Hf3S3Se2Te (Cm) by r2SCAN+rVV10 → average distance from Hf to its 6 nearest neighbors 2.658 Å